Computed values

With r2SCAN+rVV10, we obtain for C9H10O4 (P1, triclinic) a hole effective mass along a of 1.7 mₑ and a hole mass along an axis tilted 14° from [011] of 31 mₑ.
Calculations on C2H4AlCl4Cu (Pna21) with r2SCAN+rVV10 yield an effective hole mass along the crystallographic c axis of 5.2 mₑ and a hole effective mass along a of 20 mₑ.
With r2SCAN+rVV10, we obtain for C6H8N2O2 (P-1, triclinic) a hole mass along an axis tilted 7° from [01−1] of 2.7 mₑ, an effective hole mass at 23 degrees from the direction perpendicular to the a–c plane of 3.8 mₑ and a hole effective mass at 2° from the a axis of 18 mₑ.
Calculations on K2PtI6 (P4/mnc) with r2SCAN+rVV10 yield a mh (∥ ab) of 1.3 mₑ and an effective hole mass along the crystallographic c axis of 5.9 mₑ.
Calculations on YAgBi2S5 (Cmc21, orthorhombic) with r2SCAN+rVV10 yield a hole effective mass along a of 0.55 mₑ, an effective hole mass along the crystallographic c axis of 0.88 mₑ and a hole effective mass along [010] of 13 mₑ.
With r2SCAN+rVV10, we obtain for Cs6BrCl5 (C2/m) a hole effective mass along [10−1] of 2.0 mₑ.
Calculations on FrHgPuSe3 (Cmcm, orthorhombic) with r2SCAN+rVV10 yield an effective hole mass along the crystallographic c axis of 0.54 mₑ, a hole effective mass along a of 2.2 mₑ and a hole effective mass along [010] of 11 mₑ.
Calculations on Na3LiPt2O6 (C2/m, monoclinic) with r²SCAN yield a hole effective mass along a of 1.7 mₑ, a hole effective mass along [010] of 1.8 mₑ and a mh* (⊥ ab plane) of 6.9 mₑ.
With r2SCAN+rVV10, we obtain for C6H2O2Cl4·3H2O (P-1, triclinic) a hole effective mass along a of 2.2 mₑ and a mh at 20° to [001] of 12 mₑ.
With r2SCAN+rVV10, we obtain for Cs3NaU3Se8 (R-3m) a mh (∥ ab) of 4.5 mₑ.
Calculations on CrTiAsO6 (P-31c, trigonal) with r2SCAN+U yield a mh (∥ ab) of 9.6 mₑ and an effective hole mass along the crystallographic c axis of 3.1 mₑ.
With r²SCAN, we obtain for CaH4C4O6 (C2221) a hole effective mass along [010] of 5.2 mₑ, a hole effective mass along a of 8.6 mₑ and an effective hole mass along the crystallographic c axis of 12 mₑ.
Calculations on C12H6N4 (P-1, triclinic) with r2SCAN+rVV10 yield a mh at 10° to [001] of 0.75 mₑ, a hole effective mass at 19° from the a axis of 7.8 mₑ and an effective hole mass at 11 degrees from the direction perpendicular to the a–c plane of 35 mₑ.
With r2SCAN+rVV10, we obtain for In5As3S3 (Pmm2, orthorhombic) a hole effective mass along a of 0.11 mₑ and an effective hole mass along the crystallographic c axis of 0.74 mₑ.
Calculations on NaHgGaF6 (P-31c) with r²SCAN yield a mh (∥ ab) of 12 mₑ.
Calculations on SrLa2Fe2O7 (I4mm, tetragonal) with r2SCAN+U yield a mh (∥ ab) of 0.62 mₑ.
With r2SCAN+rVV10, we obtain for C6H10Cl2Cu2N2O2 (C2/c, monoclinic) a hole effective mass along [10−1] of 2.1 mₑ, a hole effective mass along [010] of 20 mₑ and a mh* (23° from c*) of 22 mₑ.
With r2SCAN+U, we obtain for Mn5W(PO4)6 (P1, triclinic) a hole mass along an axis tilted 11° from [011] of 12 mₑ and a hole mass along an axis tilted 12° from [01−1] of 18 mₑ.
Calculations on LiLaSbH (P4/nmm, tetragonal) with r²SCAN yield a mh (∥ ab) of 0.50 mₑ and an effective hole mass along the crystallographic c axis of 0.19 mₑ.
Calculations on C20H30Br2Th (Fmm2, orthorhombic) with r2SCAN+rVV10 yield a hole effective mass along [010] of 3.6 mₑ and a hole effective mass along a of 4.1 mₑ.
Calculations on Y2NpO6 (Immm, orthorhombic) with r²SCAN yield a hole effective mass along a of 2.6 mₑ and a hole effective mass along [010] of 26 mₑ.
Calculations on NaGdP2S6 (P-1, triclinic) with r²SCAN yield a hole mass along an axis tilted 4° from [11−1] of 1.1 mₑ, a hole mass along an axis tilted 17° from [101] of 2.7 mₑ and a hole mass along an axis tilted 16° from [1−10] of 9.6 mₑ.
With r2SCAN+U+rVV10, we obtain for CsTlNiBr6 (P312, trigonal) a mh (∥ ab) of 2.5 mₑ.
With r²SCAN, we obtain for GaCrV3Se8 (R3m, rhombohedral) a mh (∥ ab) of 2.3 mₑ and an effective hole mass along the crystallographic c axis of 2.5 mₑ.